r2SCAN meta-GGA run on Ti2Ge3Si (Pmma), dilute Ga solute (remark: it replaces Si; with a chemical potential of -0.27 eV for the replaced atom) finished: enthalpy of solution from the pure element = -0.52 eV
r2SCAN meta-GGA run on cubic Zr6AuBi (Pm-3, cubic), (110) face, outermost layer half a layer of AuBi, subsurface 2 Zr finished: tensile surface stress τ averaged over in-plane directions = 1.6 N/m
r2SCAN meta-GGA run on tetragonal STO (I4/mcm, tetragonal), diffusion of interstitial Na, tetragonal, +1 charge state finished: barrier to long-range migration in three dimensions = 0.93 eV
r2SCAN+rVV10 run on orthorhombic ZrSnSe4 (Imm2, orthorhombic) finished: geometric thickness of one layer (without vdW radii) = 4.39 Å, bulk interlayer spacing = 7.45 Å, shortest interlayer contact distance d_min = 3.80 Å
r2SCAN+rVV10 run on monoclinic yttrium(III) nitrate (P2_1/c, monoclinic), (101) face, outermost layer half a layer of O, subsurface half a layer of N2O4, YO, half a layer of O and NO, from the bulk band edges finished: ionization potential = 8.39 eV
r2SCAN meta-GGA run on Ba6Mg7F26 (Immm), (011) surface, ending in Ba (out of BaF2) over 2 F, from the bulk band edges finished: ionization potential = 7.87 eV
r2SCAN with HSE06 band edges run on orthorhombic LiB13C2 (Imma, orthorhombic), V_B, site 4e at 0 0.25 0.86 (remark: further charges may be stable) finished: N_unpaired (q = +1) = 0.00, N_unpaired (q = 0) = 1, N_unpaired (q = -1) = 0.00
r2SCAN with HSE06 band edges run on rhombohedral CaSc2TiO6 (R3, rhombohedral), Mg_Sc, site 3a at 0 0 0.72, in the growth that favours it most (remark: further charges may be stable) finished: formation energy in the -1 charge state with the Fermi level at the valence band maximum = 2.50 eV
r2SCAN+U run on orthorhombic Ni3O4 (Cmmm, orthorhombic), (111) face, outermost layer Ni, subsurface O, from the bulk band edges finished: ionization potential = 5.66 eV
r2SCAN meta-GGA run on tetragonal ZrTa2N (P4/nmm, tetragonal) finished: density of states at the Fermi energy including spin-orbit interaction = 0.61 per eV per atom, atomization energy per atom with SOC = 7.30 eV atom⁻¹
HSE06 hybrid DFT run on Ta0.5Nb1.5O5 (C2/c), random alloy finished: computed energy band gap = 4.18 eV
r2SCAN+rVV10 with HSE06 band edges run on orthorhombic vanadium(V) oxide (Cmcm, orthorhombic), Ti_V finished: ZPL energy for electron capture by the 0 charge state = 1.91 eV, E_rel (e⁻ capture at q = 0) = 1.25 eV, mean phonon energy ħω for electron capture at q = 0 = 75 meV, lower limit of the Huang-Rhys parameter for electron capture at q = 0 = 16.5, classical ΔE_b for nonradiative electron capture at charge 0 = 0.09 eV